Relaxed structures from a DFT study of Al(CH3CH(CH2)CH3)3 adsorbed on Al/Sc-terminated Al3Sc(111) precovered with 3.4 N(CH3)2 per nm²

They can include metastable forms and reference structures, such as a clean host or a free molecule. Learned potentials proposed many of the starting structures, and made any amorphous part.

A slab (Al84C14H42N7Sc28), relaxed in rev-vdW-DF2 with the first 56 atoms held:
175
Lattice="15.3199 0 0 -7.66 13.2674 0 0 0 25" pbc="T T F"
Sc 0 0 6
Al 7.66 0 6
Al 2.736 0.948 6
Al 10.396 0.948 6
Sc 5.471 1.895 6
Al 13.131 1.895 6
Al 0.547 2.843 6
Al 8.207 2.843 6
Al 3.283 3.791 6
Sc 10.943 3.791 6
Al -1.641 4.738 6
Al 6.019 4.738 6
Sc 1.094 5.686 6
Al 8.754 5.686 6
Al -3.83 6.634 6
Al 3.83 6.634 6
Al -1.094 7.581 6
Sc 6.566 7.581 6
Al 1.641 8.529 6
Al 9.301 8.529 6
Sc -3.283 9.477 6
Al 4.377 9.477 6
Al -0.547 10.424 6
Al 7.113 10.424 6
Al -5.471 11.372 6
Sc 2.189 11.372 6
Al -2.736 12.32 6
Al 4.924 12.32 6
Al 6.019 0.316 8.364
Al 13.678 0.316 8.364
Al 1.094 1.264 8.364
Sc 8.754 1.264 8.364
Al 3.83 2.211 8.364
Al 11.49 2.211 8.364
Sc -1.094 3.159 8.364
Al 6.566 3.159 8.364
Al 1.641 4.107 8.364
Al 9.301 4.107 8.364
Sc 4.377 5.054 8.364
Al 12.037 5.054 8.364
Al -0.547 6.002 8.364
Al 7.113 6.002 8.364
Al 2.189 6.95 8.364
Sc 9.848 6.95 8.364
Al -2.736 7.897 8.364
Al 4.924 7.897 8.364
Sc 0 8.845 8.364
Al 7.66 8.845 8.364
Al -4.924 9.793 8.364
Al 2.736 9.793 8.364
Al -2.189 10.74 8.364
Sc 5.471 10.74 8.364
Al 0.547 11.688 8.364
Al 8.207 11.688 8.364
Sc -4.377 12.636 8.364
Al 3.283 12.636 8.364
Al 4.416 0.651 10.737
Al 7.086 1.607 10.712
Al 9.888 2.546 10.737
Al 12.557 3.502 10.712
Al 0.039 4.441 10.737
Al 2.708 5.397 10.712
Al 5.511 6.337 10.737
Al 8.18 7.293 10.712
Al -4.338 8.232 10.737
Al -1.669 9.188 10.712
Al 1.133 10.127 10.737
Al 3.803 11.083 10.712
Al 6.605 12.023 10.737
Al -6.046 12.979 10.712
Sc 12.085 0.643 10.764
Al -0.563 1.657 10.819
Sc 2.236 2.538 10.764
Al 4.908 3.553 10.819
Sc 7.708 4.434 10.764
Al 10.38 5.448 10.819
Sc -2.141 6.329 10.764
Al 0.531 7.343 10.819
Sc 3.331 8.224 10.764
Al 6.003 9.239 10.819
Sc 8.802 10.12 10.764
Al -3.846 11.134 10.819
Sc -1.046 12.015 10.764
Al 1.625 13.029 10.819
Al 2.65 0.762 12.991
Al 8.122 2.657 12.991
Al -1.727 4.553 12.991
Al 3.744 6.448 12.991
Al 9.216 8.343 12.991
Al -0.633 10.239 12.991
Al 4.839 12.134 12.991
Al 10.411 1.076 13.055
Al 0.562 2.972 13.055
Al 6.034 4.867 13.055
Al -3.815 6.763 13.055
Al 1.656 8.658 13.055
Al 7.128 10.553 13.055
Al -2.721 12.449 13.055
Sc 15.172 0.089 13.221
Sc 5.324 1.984 13.222
Sc 10.795 3.879 13.222
Sc 0.946 5.775 13.222
Sc 6.417 7.67 13.221
Sc -3.431 9.565 13.221
Sc 2.041 11.461 13.221
Al 7.522 0.078 13.484
Al 12.993 1.973 13.484
Al 3.144 3.868 13.484
Al 8.615 5.764 13.484
Al -1.233 7.659 13.484
Al 4.238 9.555 13.484
Al -5.61 11.45 13.483
N 13.957 1.051 14.976
N 4.108 2.946 14.976
N 9.579 4.841 14.976
N -0.27 6.737 14.976
N 5.202 8.632 14.976
N -4.647 10.528 14.976
N 0.825 12.423 14.976
H 2.576 1.462 15.254
H 8.049 3.357 15.255
H -1.801 5.252 15.254
H 3.67 7.149 15.255
H 9.14 9.045 15.254
H -0.707 10.94 15.255
H 4.764 12.835 15.254
H 9.872 0.738 15.403
H 0.023 2.634 15.402
H 5.494 4.529 15.403
H 10.964 6.426 15.402
H 1.115 8.321 15.403
H 6.588 10.214 15.403
H -3.259 12.11 15.402
C 13.117 0.195 15.839
C 3.269 2.09 15.839
C 8.741 3.985 15.839
C -1.108 5.881 15.839
C 4.363 7.777 15.839
C -5.486 9.672 15.839
C -0.014 11.567 15.839
C 9.234 0.007 15.923
C -0.615 1.903 15.923
C 4.855 3.798 15.923
C 10.327 5.694 15.923
C 0.478 7.59 15.923
C 5.95 9.485 15.923
C -3.898 11.379 15.923
H 9.37 3.309 16.45
H 4.991 7.101 16.45
H -4.859 8.996 16.449
H 0.614 10.891 16.45
H 6.085 12.787 16.449
H 12.503 0.807 16.53
H 3.896 1.414 16.45
H 2.653 2.702 16.529
H 8.126 4.596 16.53
H -0.481 5.206 16.45
H -1.724 6.493 16.529
H 3.748 8.389 16.53
H 9.22 10.285 16.53
H -0.628 12.179 16.53
H 8.544 0.573 16.583
H 0.035 1.283 16.569
H -1.305 2.47 16.581
H 5.506 3.179 16.57
H 4.165 4.365 16.582
H 10.979 5.075 16.568
H 9.637 6.259 16.582
H 1.129 6.97 16.569
H -0.213 8.155 16.582
H 6.599 8.865 16.57
H 5.26 10.052 16.581
H -3.248 10.759 16.569
H -4.588 11.946 16.582
H 2.225 12.654 16.568

A slab (Al84C14H42N7Sc28), relaxed in rev-vdW-DF2 with the first 56 atoms held:
175
Lattice="15.3199 0 0 -7.66 13.2674 0 0 0 25" pbc="T T F"
Sc 0 0 6
Al 7.66 0 6
Al 2.736 0.948 6
Al 10.396 0.948 6
Sc 5.471 1.895 6
Al 13.131 1.895 6
Al 0.547 2.843 6
Al 8.207 2.843 6
Al 3.283 3.791 6
Sc 10.943 3.791 6
Al -1.641 4.738 6
Al 6.019 4.738 6
Sc 1.094 5.686 6
Al 8.754 5.686 6
Al -3.83 6.634 6
Al 3.83 6.634 6
Al -1.094 7.581 6
Sc 6.566 7.581 6
Al 1.641 8.529 6
Al 9.301 8.529 6
Sc -3.283 9.477 6
Al 4.377 9.477 6
Al -0.547 10.424 6
Al 7.113 10.424 6
Al -5.471 11.372 6
Sc 2.189 11.372 6
Al -2.736 12.32 6
Al 4.924 12.32 6
Al 6.019 0.316 8.364
Al 13.678 0.316 8.364
Al 1.094 1.264 8.364
Sc 8.754 1.264 8.364
Al 3.83 2.211 8.364
Al 11.49 2.211 8.364
Sc -1.094 3.159 8.364
Al 6.566 3.159 8.364
Al 1.641 4.107 8.364
Al 9.301 4.107 8.364
Sc 4.377 5.054 8.364
Al 12.037 5.054 8.364
Al -0.547 6.002 8.364
Al 7.113 6.002 8.364
Al 2.189 6.95 8.364
Sc 9.848 6.95 8.364
Al -2.736 7.897 8.364
Al 4.924 7.897 8.364
Sc 0 8.845 8.364
Al 7.66 8.845 8.364
Al -4.924 9.793 8.364
Al 2.736 9.793 8.364
Al -2.189 10.74 8.364
Sc 5.471 10.74 8.364
Al 0.547 11.688 8.364
Al 8.207 11.688 8.364
Sc -4.377 12.636 8.364
Al 3.283 12.636 8.364
Al 4.406 0.649 10.741
Al 7.086 1.597 10.707
Al 9.883 2.526 10.732
Al 12.567 3.513 10.694
Al 2.68 5.383 10.715
Al 5.497 6.31 10.745
Sc -2.144 6.357 10.714
Al 8.171 7.278 10.691
Al -4.334 8.235 10.724
Al -1.655 9.198 10.711
Al 1.145 10.133 10.736
Al -6.048 12.969 10.723
Sc 12.082 0.609 10.758
Al -0.541 1.636 10.766
Sc 2.216 2.536 10.814
Al 4.904 3.536 10.818
Al 0.008 4.414 10.781
Sc 7.711 4.419 10.762
Al 10.383 5.448 10.806
Al 0.533 7.345 10.832
Sc 3.336 8.215 10.78
Al 6.014 9.197 10.784
Sc 8.799 10.114 10.75
Al -3.845 11.133 10.819
Al 3.832 11.075 10.784
Sc -1.043 12.014 10.764
Al 6.579 12.01 10.782
Al 1.64 13.013 10.834
Al 9.234 8.327 12.941
Al 2.64 0.752 13.02
Al 13.085 2.096 12.994
Al 8.136 2.629 12.988
Al -1.746 4.678 12.967
Al 3.754 6.377 13.009
Al -3.802 6.753 13.034
Al 1.7 8.673 13.04
Al -0.611 10.241 12.994
Al 7.078 10.479 12.984
Al 10.438 1.036 13.074
Al 6.056 4.818 13.066
Al -2.727 12.441 13.053
Sc 15.172 0.054 13.22
Sc 5.323 1.971 13.226
Sc 10.791 3.884 13.194
Sc 6.41 7.614 13.198
Sc -3.412 9.557 13.205
Al 0.452 2.909 13.267
Sc 0.961 5.765 13.25
Sc 2.081 11.473 13.255
Al -5.615 11.402 13.44
Al 7.509 0.049 13.487
Al 3.102 3.799 13.539
Al 8.627 5.743 13.453
Al -1.226 7.657 13.46
Al 4.374 9.644 13.521
Al 4.85 12.324 13.512
N 5.037 8.332 14.906
N 4.124 2.912 15.012
N 9.59 4.845 14.965
N -0.273 6.766 14.981
N -4.635 10.508 14.956
N 0.813 12.441 14.998
N 6.032 12.995 15.002
H 7.136 8.732 15.103
H 12.612 1.573 15.235
H 8.076 3.343 15.249
H 3.06 7.636 15.242
H 9.316 8.876 15.217
H 2.677 1.345 15.305
H -1.7 5.179 15.267
H -0.619 10.858 15.269
H 9.72 0.863 15.428
H 5.44 4.553 15.425
H 10.952 6.449 15.386
H 0.961 8.469 15.397
H -3.369 12.183 15.395
H 6.981 11.146 15.46
C 6.243 8.476 15.723
C 13.154 0.821 15.833
C 8.753 3.99 15.831
C -1.082 5.883 15.848
C 3.989 7.823 15.798
C -5.419 9.597 15.811
C 9.146 0.083 15.949
C 3.344 2.007 15.882
C 10.319 5.716 15.909
C 0.379 7.697 15.924
C -3.952 11.405 15.91
C 0.011 11.547 15.856
C 4.857 3.782 15.952
C 6.523 12.001 15.973
H 4.296 6.87 16.27
H 6.458 7.538 16.269
H 13.966 1.346 16.371
H 4.018 1.365 16.48
H 9.383 3.333 16.46
H 8.122 4.603 16.507
H -0.429 5.281 16.507
H -1.768 6.475 16.488
H -4.751 9.008 16.468
H 6.165 9.294 16.464
H 9.196 10.157 16.46
H 0.667 10.932 16.5
H -0.666 12.127 16.517
H 12.437 0.431 16.583
H 8.408 0.586 16.608
H 2.705 2.58 16.583
H 5.559 3.185 16.566
H 4.16 4.299 16.644
H 10.973 5.112 16.567
H 9.617 6.278 16.559
H 1.06 7.149 16.603
H -0.372 8.219 16.552
H 3.764 8.553 16.602
H -3.257 10.829 16.551
H 5.701 11.629 16.621
H -4.681 11.913 16.573
H 7.293 12.448 16.632
H 2.187 12.786 16.593

A slab (Al84C14H42N7Sc28), relaxed in rev-vdW-DF2 with the first 56 atoms held:
175
Lattice="15.3199 0 0 -7.66 13.2674 0 0 0 25" pbc="T T F"
Sc 0 0 6
Al 7.66 0 6
Al 2.736 0.948 6
Al 10.396 0.948 6
Sc 5.471 1.895 6
Al 13.131 1.895 6
Al 0.547 2.843 6
Al 8.207 2.843 6
Al 3.283 3.791 6
Sc 10.943 3.791 6
Al -1.641 4.738 6
Al 6.019 4.738 6
Sc 1.094 5.686 6
Al 8.754 5.686 6
Al -3.83 6.634 6
Al 3.83 6.634 6
Al -1.094 7.581 6
Sc 6.566 7.581 6
Al 1.641 8.529 6
Al 9.301 8.529 6
Sc -3.283 9.477 6
Al 4.377 9.477 6
Al -0.547 10.424 6
Al 7.113 10.424 6
Al -5.471 11.372 6
Sc 2.189 11.372 6
Al -2.736 12.32 6
Al 4.924 12.32 6
Al 6.019 0.316 8.364
Al 13.678 0.316 8.364
Al 1.094 1.264 8.364
Sc 8.754 1.264 8.364
Al 3.83 2.211 8.364
Al 11.49 2.211 8.364
Sc -1.094 3.159 8.364
Al 6.566 3.159 8.364
Al 1.641 4.107 8.364
Al 9.301 4.107 8.364
Sc 4.377 5.054 8.364
Al 12.037 5.054 8.364
Al -0.547 6.002 8.364
Al 7.113 6.002 8.364
Al 2.189 6.95 8.364
Sc 9.848 6.95 8.364
Al -2.736 7.897 8.364
Al 4.924 7.897 8.364
Sc 0 8.845 8.364
Al 7.66 8.845 8.364
Al -4.924 9.793 8.364
Al 2.736 9.793 8.364
Al -2.189 10.74 8.364
Sc 5.471 10.74 8.364
Al 0.547 11.688 8.364
Al 8.207 11.688 8.364
Sc -4.377 12.636 8.364
Al 3.283 12.636 8.364
Al -0.518 1.554 10.733
Al 7.078 1.57 10.709
Al 4.954 3.449 10.733
Al 12.549 3.466 10.709
Al 10.425 5.344 10.733
Al 2.701 5.361 10.709
Al 0.577 7.24 10.734
Al 8.172 7.256 10.709
Al 6.048 9.135 10.733
Al -1.677 9.152 10.709
Al -3.801 11.03 10.733
Al 3.795 11.047 10.709
Al -6.054 12.942 10.709
Al 1.671 12.926 10.733
Al 4.335 0.571 10.815
Sc 12.077 0.609 10.765
Sc 2.229 2.505 10.765
Al 9.806 2.467 10.816
Al -0.042 4.362 10.816
Sc 7.7 4.4 10.765
Sc -2.148 6.295 10.765
Al 5.429 6.257 10.815
Al -4.419 8.153 10.815
Sc 3.323 8.19 10.765
Al 1.052 10.048 10.816
Sc 8.794 10.086 10.765
Al 6.523 11.944 10.815
Sc -1.054 11.981 10.765
Al 7.649 0.216 12.994
Al 13.12 2.111 12.995
Al 3.272 4.007 12.995
Al 8.744 5.902 12.995
Al -1.105 7.798 12.995
Al 4.366 9.693 12.995
Al -5.482 11.588 12.995
Al 10.361 0.829 13.053
Al 0.512 2.724 13.053
Al 5.983 4.619 13.053
Al 11.455 6.515 13.053
Al 1.606 8.41 13.054
Al 7.077 10.305 13.053
Al -2.771 12.2 13.053
Sc 5.302 1.875 13.213
Sc 10.773 3.771 13.214
Sc 0.924 5.666 13.214
Sc 6.396 7.561 13.214
Sc -3.453 9.456 13.213
Sc 2.019 11.352 13.214
Sc 7.49 13.247 13.214
Al 2.576 0.936 13.49
Al 8.047 2.831 13.489
Al -1.802 4.726 13.489
Al 3.67 6.622 13.489
Al 9.141 8.518 13.489
Al -0.707 10.413 13.489
Al 4.764 12.308 13.489
N 3.821 1.436 14.975
N 9.29 3.333 14.975
N -0.558 5.227 14.975
N 4.914 7.123 14.975
N -4.935 9.019 14.975
N 0.536 10.914 14.976
N 6.008 12.809 14.975
H 12.802 1.49 15.255
H 2.955 3.384 15.255
H 8.423 5.281 15.255
H -1.426 7.175 15.255
H 4.046 9.071 15.255
H -5.801 10.968 15.254
H -0.328 12.864 15.255
H 9.989 1.348 15.401
H 0.14 3.242 15.402
H 5.611 5.138 15.401
H 11.082 7.034 15.401
H 1.231 8.928 15.402
H 6.704 10.823 15.401
H -3.142 12.718 15.4
C 13.212 0.649 15.838
C 3.366 2.543 15.839
C 8.833 4.44 15.838
C -1.015 6.335 15.838
C 4.458 8.23 15.838
C -5.391 10.127 15.838
C 0.08 12.022 15.838
C 4.201 0.367 15.921
C 9.67 2.264 15.922
C -0.179 4.159 15.922
C 5.294 6.054 15.921
C -4.555 7.951 15.921
C 0.912 9.844 15.922
C 6.386 11.74 15.921
H 14.048 1.042 16.447
H 4.203 2.937 16.446
H 9.668 4.833 16.447
H -0.179 6.729 16.446
H 5.295 8.625 16.445
H -4.555 10.52 16.446
H 0.916 12.414 16.448
H 12.414 0.311 16.531
H 2.569 2.205 16.532
H 8.035 4.101 16.53
H -1.812 5.996 16.531
H 3.662 7.892 16.532
H 9.132 9.789 16.531
H -0.718 11.685 16.53
H 3.352 0.099 16.583
H 5.038 0.699 16.564
H 8.82 1.996 16.583
H 10.506 2.597 16.566
H -1.029 3.89 16.583
H 0.656 4.492 16.566
H 4.445 5.787 16.584
H 6.132 6.387 16.563
H 9.916 7.683 16.584
H -3.718 8.284 16.564
H 0.06 9.576 16.581
H 1.747 10.175 16.568
H 5.536 11.472 16.583
H 7.223 12.072 16.565

A slab (Al84C14H42N7Sc28), relaxed in rev-vdW-DF2 with the first 56 atoms held:
175
Lattice="15.3199 0 0 -7.66 13.2674 0 0 0 25" pbc="T T F"
Sc 0 0 6
Al 7.66 0 6
Al 2.736 0.948 6
Al 10.396 0.948 6
Sc 5.471 1.895 6
Al 13.131 1.895 6
Al 0.547 2.843 6
Al 8.207 2.843 6
Al 3.283 3.791 6
Sc 10.943 3.791 6
Al -1.641 4.738 6
Al 6.019 4.738 6
Sc 1.094 5.686 6
Al 8.754 5.686 6
Al -3.83 6.634 6
Al 3.83 6.634 6
Al -1.094 7.581 6
Sc 6.566 7.581 6
Al 1.641 8.529 6
Al 9.301 8.529 6
Sc -3.283 9.477 6
Al 4.377 9.477 6
Al -0.547 10.424 6
Al 7.113 10.424 6
Al -5.471 11.372 6
Sc 2.189 11.372 6
Al -2.736 12.32 6
Al 4.924 12.32 6
Al 6.019 0.316 8.364
Al 13.678 0.316 8.364
Al 1.094 1.264 8.364
Sc 8.754 1.264 8.364
Al 3.83 2.211 8.364
Al 11.49 2.211 8.364
Sc -1.094 3.159 8.364
Al 6.566 3.159 8.364
Al 1.641 4.107 8.364
Al 9.301 4.107 8.364
Sc 4.377 5.054 8.364
Al 12.037 5.054 8.364
Al -0.547 6.002 8.364
Al 7.113 6.002 8.364
Al 2.189 6.95 8.364
Sc 9.848 6.95 8.364
Al -2.736 7.897 8.364
Al 4.924 7.897 8.364
Sc 0 8.845 8.364
Al 7.66 8.845 8.364
Al -4.924 9.793 8.364
Al 2.736 9.793 8.364
Al -2.189 10.74 8.364
Sc 5.471 10.74 8.364
Al 0.547 11.688 8.364
Al 8.207 11.688 8.364
Sc -4.377 12.636 8.364
Al 3.283 12.636 8.364
Al -0.519 1.55 10.74
Al 7.099 1.577 10.693
Al 4.953 3.475 10.725
Al 12.547 3.484 10.731
Sc 7.705 4.43 10.733
Al 2.695 5.372 10.698
Al 0.576 7.25 10.731
Al 8.17 7.249 10.711
Al -4.375 8.175 10.75
Al -1.669 9.153 10.7
Al 6.048 9.158 10.725
Al 3.787 11.076 10.711
Sc -1.065 11.972 10.71
Al 4.358 0.597 10.774
Sc 12.068 0.626 10.809
Sc 2.238 2.501 10.788
Al 9.841 2.493 10.774
Al -0.035 4.357 10.819
Al 10.399 5.401 10.827
Sc -2.142 6.296 10.756
Al 5.441 6.27 10.821
Sc 3.333 8.213 10.778
Al 1.062 10.064 10.822
Sc 8.807 10.094 10.774
Al -3.827 11.045 10.761
Al 6.54 11.96 10.829
Al -6.029 12.931 10.776
Al 1.66 12.981 10.768
Al 7.595 0.138 12.959
Al 13.118 2.122 13.027
Al 8.095 2.723 13.006
Al 3.308 4.049 12.987
Al -1.109 7.785 12.995
Al 9.208 8.264 13.037
Al 1.593 8.422 13.038
Al 4.415 9.757 12.999
Al 7.14 10.328 13.049
Al -2.773 12.274 12.958
Al 0.528 2.7 13.054
Al 6.026 4.667 13.079
Al -3.796 6.658 13.086
Sc 5.299 1.904 13.175
Sc 10.795 3.845 13.246
Sc 0.944 5.667 13.205
Sc 6.407 7.56 13.204
Sc -3.431 9.498 13.191
Sc 2.046 11.39 13.222
Sc 7.52 13.221 13.246
Al 10.283 0.96 13.261
Al -0.638 10.416 13.345
Al 2.628 0.866 13.5
Al -1.772 4.753 13.47
Al 8.607 5.68 13.513
Al 3.669 6.672 13.486
Al -5.479 11.452 13.479
Al 4.742 12.419 13.509
N -4.868 10.133 14.907
N 0.502 10.912 14.93
N 3.848 1.532 14.956
N 9.564 4.793 15.03
N -0.521 5.225 14.971
N 4.896 7.141 14.985
N 6 12.803 15.005
H -2.731 10.383 15.129
H 2.774 3.372 15.219
H 4.129 9.134 15.249
H -0.406 12.841 15.208
H 13.092 1.591 15.303
H 8.105 3.234 15.304
H -1.327 7.2 15.26
H 8.419 9.616 15.293
H 0.11 3.218 15.39
H 5.451 5.117 15.429
H 1.233 8.939 15.361
H 6.381 10.738 15.403
H -2.842 12.946 15.369
H 10.836 6.462 15.462
C -3.659 10.201 15.731
C 3.282 2.591 15.811
C -0.938 6.345 15.838
C 4.474 8.268 15.839
C 9.379 9.706 15.82
C 0.02 12.008 15.792
C 4.366 0.527 15.901
C 13.34 0.684 15.877
C 8.769 3.891 15.889
C -0.18 4.142 15.914
C 5.201 6.057 15.942
C 0.883 9.846 15.878
C 6.221 11.684 15.941
C 10.266 5.677 15.982
H 9.611 8.721 16.269
H -3.521 9.262 16.301
H 4.074 3.085 16.405
H -0.087 6.71 16.444
H 0.845 12.424 16.401
H 12.471 0.463 16.529
H 14.202 0.928 16.526
H 2.534 2.174 16.516
H 9.43 3.239 16.491
H -1.743 6.032 16.535
H 3.64 7.973 16.507
H 5.311 8.612 16.476
H 0.026 9.554 16.519
H 1.696 10.192 16.543
H -3.684 11.04 16.452
H -0.769 11.652 16.486
H 3.559 0.135 16.555
H 5.141 0.971 16.555
H -1.04 3.897 16.571
H 0.664 4.445 16.562
H 8.127 4.466 16.587
H 10.977 5.096 16.6
H 4.336 5.861 16.609
H 6.063 6.334 16.579
H 9.254 10.44 16.64
H 5.347 11.547 16.61
H 7.107 11.877 16.575
H 9.549 6.173 16.669

A slab (Al85C26H69N7Sc28), relaxed in rev-vdW-DF2 with the first 56 atoms held:
215
Lattice="15.3199 0 0 -7.66 13.2674 0 0 0 30" pbc="T T F"
Sc 0 0 6
Al 7.66 0 6
Al 2.736 0.948 6
Al 10.396 0.948 6
Sc 5.471 1.895 6
Al 13.131 1.895 6
Al 0.547 2.843 6
Al 8.207 2.843 6
Al 3.283 3.791 6
Sc 10.943 3.791 6
Al -1.641 4.738 6
Al 6.019 4.738 6
Sc 1.094 5.686 6
Al 8.754 5.686 6
Al -3.83 6.634 6
Al 3.83 6.634 6
Al -1.094 7.581 6
Sc 6.566 7.581 6
Al 1.641 8.529 6
Al 9.301 8.529 6
Sc -3.283 9.477 6
Al 4.377 9.477 6
Al -0.547 10.424 6
Al 7.113 10.424 6
Al -5.471 11.372 6
Sc 2.189 11.372 6
Al -2.736 12.32 6
Al 4.924 12.32 6
Al 6.019 0.316 8.364
Al 13.678 0.316 8.364
Al 1.094 1.264 8.364
Sc 8.754 1.264 8.364
Al 3.83 2.211 8.364
Al 11.49 2.211 8.364
Sc -1.094 3.159 8.364
Al 6.566 3.159 8.364
Al 1.641 4.107 8.364
Al 9.301 4.107 8.364
Sc 4.377 5.054 8.364
Al 12.037 5.054 8.364
Al -0.547 6.002 8.364
Al 7.113 6.002 8.364
Al 2.189 6.95 8.364
Sc 9.848 6.95 8.364
Al -2.736 7.897 8.364
Al 4.924 7.897 8.364
Sc 0 8.845 8.364
Al 7.66 8.845 8.364
Al -4.924 9.793 8.364
Al 2.736 9.793 8.364
Al -2.189 10.74 8.364
Sc 5.471 10.74 8.364
Al 0.547 11.688 8.364
Al 8.207 11.688 8.364
Sc -4.377 12.636 8.364
Al 3.283 12.636 8.364
Al -0.518 1.553 10.733
Al 7.079 1.569 10.708
Al 4.955 3.449 10.733
Al 12.549 3.465 10.708
Al 10.425 5.345 10.735
Al 2.699 5.361 10.707
Al 0.575 7.24 10.734
Al 8.172 7.255 10.712
Al 6.047 9.132 10.735
Al -1.677 9.151 10.71
Al -3.801 11.029 10.734
Al 3.796 11.044 10.711
Al -6.054 12.941 10.71
Al 1.671 12.924 10.733
Al 4.335 0.57 10.815
Sc 12.077 0.608 10.765
Sc 2.23 2.504 10.765
Al 9.807 2.466 10.816
Al -0.043 4.361 10.816
Sc 7.701 4.399 10.767
Sc -2.149 6.295 10.765
Al 5.43 6.256 10.818
Al -4.419 8.152 10.816
Sc 3.322 8.188 10.765
Al 1.052 10.047 10.816
Sc 8.794 10.084 10.766
Al 6.523 11.942 10.816
Sc -1.054 11.981 10.766
Al 7.651 0.215 12.994
Al 13.124 2.112 12.993
Al 3.274 4.008 12.991
Al 8.743 5.901 12.999
Al -1.108 7.796 12.997
Al 4.361 9.683 12.997
Al -5.484 11.585 12.997
Al 10.361 0.826 13.051
Al 0.515 2.721 13.052
Al 5.986 4.619 13.058
Al 11.454 6.516 13.057
Al 1.604 8.409 13.055
Al 7.074 10.301 13.053
Al -2.772 12.198 13.052
Sc 5.306 1.874 13.207
Sc 10.775 3.769 13.215
Sc 0.925 5.665 13.214
Sc 6.394 7.556 13.222
Sc -3.455 9.456 13.218
Sc 2.017 11.349 13.215
Sc 7.489 13.247 13.214
Al 2.579 0.931 13.483
Al 8.049 2.83 13.496
Al -1.802 4.727 13.482
Al 3.666 6.623 13.497
Al 9.139 8.518 13.499
Al -0.709 10.412 13.491
Al 4.764 12.296 13.476
N 3.83 1.437 14.961
N 9.298 3.328 14.98
N -0.555 5.222 14.971
N 4.91 7.114 14.986
N -4.937 9.023 14.984
N 0.536 10.91 14.977
N 5.995 12.811 14.964
H 12.721 1.461 15.236
H 2.949 3.382 15.235
H 8.441 5.28 15.266
H -1.41 7.174 15.261
H 4.066 9.073 15.266
H -5.804 10.973 15.262
H -0.324 12.862 15.256
H 9.983 1.337 15.401
H 0.165 3.241 15.392
H 5.575 5.117 15.412
H 11.082 7.038 15.41
H 1.226 8.922 15.404
H 6.729 10.839 15.391
H -3.115 12.727 15.398
C 13.169 0.641 15.822
C 3.37 2.546 15.819
C 8.85 4.437 15.846
C -1.025 6.319 15.841
C 4.463 8.225 15.849
C -5.394 10.132 15.846
C 0.082 12.019 15.84
C 4.212 0.374 15.914
C 9.679 2.257 15.924
C -0.184 4.147 15.913
C 5.269 6.038 15.933
C -4.555 7.955 15.931
C 0.911 9.84 15.924
C 6.4 11.752 15.912
H 13.997 1.072 16.415
H 4.207 2.952 16.419
H 0.919 12.41 16.449
H 12.393 0.282 16.529
H 2.581 2.206 16.517
H -1.05 3.855 16.544
H 8.055 4.101 16.543
H 9.691 4.826 16.451
H -1.844 5.979 16.506
H -0.2 6.694 16.478
H 3.659 7.896 16.538
H 5.302 8.608 16.461
H 9.129 9.794 16.54
H -4.557 10.527 16.454
H -0.717 11.684 16.532
H 7.236 12.1 16.547
H 3.361 0.098 16.57
H 5.042 0.718 16.562
H 8.834 1.997 16.595
H 10.525 2.584 16.558
H 0.628 4.488 16.582
H 4.413 5.782 16.592
H 6.108 6.357 16.58
H 9.917 7.688 16.595
H -3.717 8.289 16.572
H 0.06 9.575 16.585
H 1.748 10.169 16.568
H 5.56 11.471 16.581
H 0.436 1.033 17.768
H 2.34 4.016 18.166
H 13.311 2.704 18.398
H 2.042 0.93 18.456
C 0.972 0.952 18.738
H -6.759 12.059 18.729
H 11.724 3.376 18.83
H 6.181 12.903 18.757
H 4.384 2.658 18.872
H -0.985 5.066 18.856
C 12.627 2.901 19.244
C 2.047 4.118 19.228
H 1.548 5.102 19.312
H -2.589 5.667 19.323
C -7.051 12.883 19.412
H 12.338 1.925 19.663
Al 0.714 2.699 19.655
C -1.687 5.161 19.702
C 6.768 12.741 19.674
H 3.966 4.976 19.762
C 4.142 2.85 19.929
C 3.326 4.135 20.095
H 6.528 11.736 20.055
H 3.585 1.974 20.305
C -2.026 3.791 20.295
H 14.086 0.204 20.423
H -1.216 5.817 20.45
H 5.088 2.903 20.491
H -5.174 12.762 20.529
C -6.258 12.697 20.708
C -0.779 3.117 20.908
H 12.553 3.958 21.101
H -6.467 11.722 21.175
H 1.133 0.21 21.444
H -1.088 2.195 21.432
C 2.994 4.37 21.57
H -0.365 3.783 21.69
H 2.401 5.287 21.708
H 2.404 3.53 21.981
H 3.906 4.457 22.18
